Calculated properties

Formula & Symmetry & Case & Method & Effective mass of electrons [mₑ] \\
\hline
trigonal W$_3$S$_2$Se$_2$Te$_2$ & P3m1, trigonal & under 1.5 GPa & HSE06+D3 & 0.52 \\